First-principles data

Calculations on the gas-phase dissociative ionization e⁻ + CuCp(PH3) → CuCp + PH3⁺ + 2 e⁻ with CCSD(T)//ωB97X-D3(BJ) (remark: not checked against measurements) yield a 0 K thermochemical limit for the reaction of 11.71 eV.
Calculations on germanium incorporated on the nitrogen sublattice in NW [Pm-3m] with PBEsol on r2SCAN geometries (remark: not checked against measurements) yield a solution energy of Ge relative to bulk Ge and N2 of 4.74 eV.
With DFT-HSE06, we obtain for an interstitial potassium atom in wurtzite BeO [P63mc] (remark: a lower state may be missing; the carriers may be the host's own; this method missed its lab check on levels) a ZPL energy for hole capture by the 0 charge state of 6.92 eV, a relaxation energy E_rel (hole capture, initial charge 0) of 2.16 eV, a mean phonon energy ħω for hole capture at q = 0 of 100 meV, a Huang–Rhys factor S (lower bound, hole capture, q = 0) of 21.6, a classical hole capture barrier (q = 0) of 2.63 eV and a peak emission energy Eem for hole capture at charge 0 (if radiative) of 4.76 eV.
With PBEsol on rescaled r2SCAN geometries, we obtain for F at a vacancy trap on the Mo sublattice of CMo2 [Pbcn] (F next to 3 Mo and 1 C) (remark: not checked against measurements) a binding energy Eb between the vacancy and the F interstitial (zero-point vibrations omitted, positive if binding is favourable) of 2.45 eV and a zero-point-corrected vacancy binding energy E_bind of interstitial F (ZPE from r2SCAN, positive when binding is favorable) of 2.45 eV.
With rev-vdW-DF2, we obtain for the band of the Mo-O stretch of O bonded to C and three Mo (the higher in wavenumber of 2 such; one mode per cell) at the reacting site before the step OMe* + H* → MeOH (earlier: MeOH dissociates at a bond to H) on Mo(110) with no preadsorbed species (1.1 nm² cell) an average interatomic distance in the bonds that stretch of 2.131 Å.
With PBEsol on HSE06 geometries, we obtain for the complex formed by iron incorporated on the gallium sublattice and calcium incorporated on the gallium sublattice in wurtzite GaN [P63mc] (charge -1, spin 5/2, about Cs symmetry, nucleus: Ga with 4 N at 1.94 to 1.95 Å, 3.15 Å from the atom with the most spin, mean of 2 alike) (remark: the isotropic part lacks core polarization) a gallium-69 contact hyperfine constant of 10.1 MHz and a ⁶⁹Ga anisotropic hyperfine parameter b (A∥ = a + 2b) of 1.05 MHz.
Calculations on Al on Si's site in RhSi [Pnma] with DFT-r2SCAN (remark: not checked against measurements) yield a solution energy of Al relative to bulk Al and bulk Si of 0.16 eV.
With one-shot HSE06 on r2SCAN+rVV10 orbitals and geometries, we obtain for a free-standing (001) slab of antipolar orthorhombic (Pbca) ZrO2 with 6 cation layers (indexed on a 10.1 × 5.3 × 5.1 Å cell, with 2 × (O replaced by 2 F) on each face per 53 Å² cell) (remark: not checked against measurements; the k-mesh can miss a band edge) a VBM depth below the mean vacuum level of the two faces of 9.19 eV, a mean electron affinity of the two faces of 3.49 eV and a calculated bandgap (counting any surface states) of 5.71 eV.
With PBEsol on rescaled r2SCAN geometries, we obtain for one carbon atom introduced into the amorphous Ti35Al15N50 structure (mean over cells, without zero-point energy) (remark: not checked against measurements; a most stable site has a host atom moved to another place, and a lower one may have been missed; a site's energy may be too low, if the glass itself settled; the glass itself settled at a site, which makes this unsure; a learned potential made the glass) a ΔE_sol per atom at the most stable site, referenced to diamond of -0.38 eV.
With DFT-HSE06, we obtain for Hg on Si's site in zinc-blende SiGe [F-43m] (an ordered alloy, charge +1, spin 3/2, about Td symmetry, nucleus: Si with 4 Ge at 2.38 to 2.40 Å, 3.96 Å from the atom with the most spin, mean of 12 alike) (remark: the ground state is unsure; probably depends on the cell's size; sensitive to the k-mesh) a ∫(ρ↑ − ρ↓) dV over the atom's Voronoi cell of 0.036 electrons, a p contribution to the site's PAW-sphere spin magnetisation of 0.012 electrons and a d-orbital spin population in the atom's PAW sphere of 0.003 electrons.
With PBEsol (partly with r2SCAN force constants) + T-matrix and Boltzmann transport, we obtain for iron incorporated on the aluminum sublattice in zinc blende AlP [F-43m] (neutral, 5 unpaired electrons, 1e20 defects/cm³) (remark: the same calculation in r2SCAN missed its lab check; leaves out scattering by the defect's spin or reorientation) a phonon thermal conductivity kph at 300 K for a Casimir length of 20 nm of 9.96 W/m-K, a phonon thermal conductivity kph at 300 K for a Casimir length of 100 nm of 20.1 W/m-K and a phonon thermal conductivity kph at 300 K for a Casimir length of 1000 nm of 36.0 W/m-K.
Calculations on the transformation of SiH2F(SiH3) plus HOCl into HCl plus SiH2F(OSiH3) under aqueous conditions (undissociated molecules at 1 mol/L in pure water, no explicit solvent) with DLPNO-CCSD(T)/CBS//B3LYP-D4 plus ωB97M-V/SMD solvation (remark: checked against only a few measurements) yield a ΔrG(25 °C) of -455.7 kJ mol⁻¹.
Calculations on the reaction Ge-Se + NH3 → Ge-NH2 + H-Se of one molecule with one Ge-Se bond in amorphous GeSe2 (at one 2.37 Å bond picked for a low transition state, with the attacked Ge bonded to 4 Se, and the leaving Se to 2 Ge at an angle of 101° to the bond, at the transition state) with r2SCAN+rVV10 (remark: a learned potential made the glass; a higher saddle may lie on the way) yield a partial charge of the attacked germanium from Bader analysis of 1.33 e, an atoms-in-molecules (AIM) net charge of the leaving selenium of -0.14 e, a Bader charge of the nitrogen from the molecule of -1.31 e and a net atomic charge of the transferred H from Bader analysis of -0.06 e.
With harmonic transition-state theory on RPBE//rev-vdW-DF2, we obtain for the reaction Rh(EtCp)(cod)* → Rh(cyclo[CH2CH2CHCHCH2CHCHCH])(EtCp)* + H* on Rh(111) precovered with 5.7 CO per nm² (1.57 nm² cell, cod: 1,5-cyclooctadiene) (remark: the barrier may be too high, as the path starts above the reactants' lowest state; may be too fast, as any rise to the separated fragments isn't counted) a log₁₀ of the forward rate constant kf (s⁻¹) at 200 °C of 1.8, a log₁₀ of the forward rate constant kf (s⁻¹) at 300 °C of 3.9 and a log₁₀ of the forward rate constant kf (s⁻¹) at 400 °C of 5.3.
Calculations on a C atom (bonded to 3 H, and to Ir of the surface) of intact adsorbed CH3 on (2×2)-O_fcc/Ir(111) at θ_O = 0.25 (coverage 0.98 per nm²) with r2SCAN ΔSCF on r2SCAN+rVV10 geometries (remark: not checked against measurements) yield a shift in C 1s core ionisation energy (binding energy plus adsorbate-free surface work function) relative to carbon attached to 4 H in CH4 gas of -2.78 eV, an initial-state C 1s binding energy shift (vs. C bound to 4 H in gaseous CH4, work function of the adsorbate-free surface added) of 1.11 eV and a final-state (FS) term of the C 1s CLS (ref. C bound to 4 H in CH4 gas, adsorbate-free surface WF added) of -3.89 eV.
Calculations on an O atom (bonded to 2 Ga and 1 Zn at 1.83 to 1.93 Å) in amorphous In-Ga-Zn oxide (In:Ga:Zn = 1:3:6) (defect-free, quenched sample 5) with DFT-r2SCAN (remark: such values missed their lab check; a learned potential made the glass) yield a ¹⁷O C_Q of 4.74 MHz and an asymmetry parameter η of the electric field gradient tensor of 0.62.
With a collision-limit estimate on CCSD(T)//PBE0-D3(BJ) with Lindemann falloff, we obtain for the gas-phase reaction BH2N(C(CH3)(NCH3))(CH3) → BHN(C(CH3)(NCH3))(CH3) + H (remark: not checked against measurements) a log10 of the upper-bound rate coefficient in s⁻¹ (300 °C, 100 Pa N2 buffer gas) of -15.3.
With DFT-HSE06, we obtain for a regular Ge-Ge bond with added H and OH near the interface of GeO2 on Ge(001) (1.1 Å into the Ge from interface 1) (remark: one site in one model) a total spin magnetic moment (q = 0) of 0.00 μ_B.
With BEEF-vdW on rescaled rev-vdW-DF2 geometries, we obtain for outward diffusion of S at the Ti(0001) surface (1.9 S atoms/nm², from its most stable site up to 2.15 Å deep to that on the surface) (remark: not checked against measurements; magnetic, but relaxed without spin; a whole plane shifted sideways, so it may depend on the slab's size) an overall classical barrier height (ZPE excluded) of 0.18 eV.
With TASK on r2SCAN geometries, we obtain for heavily germanium-doped BP (F-43m, 2.7×10²¹ dopant atoms/cm³ on 6.25% of the boron sites) (periodic array of neutral dopants, at the undoped r2SCAN lattice, no spin-orbit coupling) (remark: not checked against measurements) a calculated host bandgap before doping of 1.481 eV.
With PBEsol on HSE06 geometries, we obtain for rhenium incorporated on the silicon sublattice in β-N4Si3 (charge +1, spin 1, about Cs symmetry, nucleus: Si with 4 N at 1.71 to 1.76 Å, 2.93 Å from the atom with the most spin) (remark: the isotropic part lacks core polarization) an isotropic HFCC of ²⁹Si of -23.1 MHz and an axial component b of the ²⁹Si hyperfine tensor (A∥ = a + 2b) of -1.30 MHz.
Calculations on the polar Pca2₁ phase of ZrO2 with 6.25 cat.% Ga and compensating vacancies on 1.56% of O sites ((111) film at +1% biaxial strain, one quasi-random Zr30Ga2O63 cell, uniform polarization reversal with the polar and spacer layers swapping roles) with DFT-r2SCAN (remark: the same calculation in r2SCAN+rVV10 missed its lab check; real films switch at far lower fields) yield an intrinsic coercive field from max. dE/dP along the path, forward switching of 4.5 MV/cm and an intrinsic coercive field from the maximum slope of the switching path, backward of 2.0 MV/cm.
Calculations on interstitially incorporated Sb in amorphous Hf41Si11N48 (relaxed from the largest voids, mean over sites) with RPBE on r2SCAN geometries (remark: the same calculation in r2SCAN missed its lab check; a learned potential made the glass; single hops understate the barrier to diffusion) yield a single-hop diffusion barrier, easiest hop of 2.07 eV and an E_sol at the TS of the minimum-barrier hop (vs. bulk Sb) of 3.18 eV.
With PBEsol on r2SCAN geometries, we obtain for an extra Co atom in amorphous TeO2 (charge 0, mean over cells' lowest sites) (remark: not checked against measurements; a learned potential made the glass) a solution energy with respect to elemental bulk Co of 0.74 eV and a solution energy relative to a free Co atom of -5.08 eV.